First-principles data

DFT-r2SCAN predicts that SrNi<sub>3</sub>Sb<sub>2</sub>As (P4<sub>2</sub>/mmc, No. 131) has a calculated band-gap energy of 0.0 eV. strained cells' stresses (r²SCAN+rVV10) predicts that Zr<sub>2</sub>Ni<sub>2</sub>InBi (I-42d, No. 122) (temperature: 900, bands: hse06, carriers: electrons, doping: 19) has a P-wave modulus M as provided to AMSET of 222 GPa. DFT-r2SCAN gives KNaGdScS<sub>4</sub> (P2<sub>1</sub>/c, No. 14) a density of 3.52 g/cm³, an E<sub>hull</sub> (compound itself excluded from the hull) of 22 meV per atom and an E<sub>coh</sub> of 4.78 eV atom⁻¹. DFT-r2SCAN predicts that YCBr (C2/m, No. 12) (spin-orbit: if heavy) has a logarithmic moment ω<sub>log</sub> of the Eliashberg spectral function at the r2SCAN level, after any spin-orbit correction of 21.4 meV, a defect-free London length λ<sub>L</sub> calculated with r2SCAN, including the spin-orbit correction if any of 71 nm, a clean-limit coherence length (r2SCAN, with any SOC correction) of 88 nm, a spread of the SC gap Δ(k) over the FS (r2SCAN, incl. any SOC correction) of 25 % and a λ⟨ω²⟩ (r2SCAN, with any SOC correction) of 1230 meV². r²SCAN+rVV10 gives Pr<sub>2</sub>OCl<sub>3</sub> (C2/m, No. 12) (remark: 4f moments left out) a magnetization M of 0.0 μ_B/atom. DFT-r2SCAN gives UCo (I2<sub>1</sub>3, No. 199) a r2SCAN full-QHA average linear CTE at 300 K of 9.3 ppm/°C and a percentage of the positive CTE contribution offset by negative-Grüneisen modes at 300 K (r2SCAN) of 0.00 %. r²SCAN, at 300 K with vibrations predicts that pyrochlore lanthanum hafnium oxide (Fd-3m, No. 227) has a r2SCAN volume at 300 K including vibrational effects of 14.37 Å³ per atom. PBE0 gives RbLuZnF<sub>6</sub> (Imma, No. 74) a magnetization M of 0.0 μ_B/atom.